orthorhombic Al₄P₃As in Amm2, neutral interstitial P (Pᵢ), 32-site supercell, all Δμ = 0 relative to the elemental phases / HSE06 hybrid DFT (remark: doubtful: it includes the strain energy of another functional's geometry) / E_form: 3.76 eV
orthorhombic Ca₂YAu₃ in Cmmm, neutral Au-on-Y antisite (Au_Y), 24-site supercell, all Δμ = 0 relative to the elemental phases / DFT-LDA (remark: doubtful: it includes the strain energy of another functional's geometry) / E_form: 0.72 eV
rhombohedral Ag₃TiF₇ in R3m, neutral H at an interstitial site (Hᵢ), 33-site supercell, all Δμ = 0 relative to the elemental phases / DFT (PBEsol) / E_form: 0.23 eV
orthorhombic Y₆RuRh₅ in Cmmm, neutral Y-on-Rh antisite (Y_Rh) (site 1 of 3), 36-site supercell, all Δμ = 0 relative to the elemental phases / SG4 (remark: doubtful: it includes the strain energy of another functional's geometry) / E_form: 2.41 eV
Cu4TlS3 in P4/mmm, neutral S-on-Tl antisite, 32-atom cell, from the pure elements / DFT (PBEsol) / E_form: 1.72 eV
cubic copper(I) tetrathiophosphate (Cu₃PS₄) in P4̄3m, neutral P-on-Cu antisite (P_Cu), 32-site supercell, all Δμ = 0 relative to the elemental phases / AM05 (remark: doubtful: it includes the strain energy of another functional's geometry) / E_form: 1.49 eV
monoclinic Sn₂Si₆C₇Ge in Cm, neutral C-site vacancy (V_C) (site 4 of 7), 32-site supercell, all Δμ = 0 relative to the elemental phases / r2SCAN+SOC (remark: doubtful: it includes the strain energy of another functional's geometry) / E_form: 1.11 eV
trigonal HfSn₂Pt₂S₁₀ in P3m1, neutral Cu at an interstitial site (Cuᵢ), 45-site supercell, all Δμ = 0 relative to the elemental phases / DFT-LDA (remark: doubtful: it includes the strain energy of another functional's geometry) / E_form: 0.23 eV
rhombohedral ScZr₄Se₈ in R3̄m, neutral Zr-on-Se antisite (Zr_Se) (4-fold site), 26-site supercell, all Δμ = 0 relative to the elemental phases / HSE06 hybrid DFT (remark: doubtful: it includes the strain energy of another functional's geometry) / E_form: 3.84 eV
monoclinic SnGeSi₄N₈ in Pm, neutral Si-site vacancy (V_Si) (site 1 of 4), 28-site supercell, all Δμ = 0 relative to the elemental phases / DFT (PBEsol) (remark: doubtful: the cell, or its vacuum, may be too small for this result) / E_form: 9.50 eV
BaMg11Zn in P-1, neutral Zn-on-Mg antisite (next to 8 Mg and 2 Zn), 26-atom cell, from the pure elements / vdW-DF-cx (remark: doubtful: it includes the strain energy of another functional's geometry) / E_form: -0.05 eV
InAlP2 in P-4m2, neutral Ar interstitial, 32-atom cell, from the pure elements / r2SCAN meta-GGA / E_form: 5.02 eV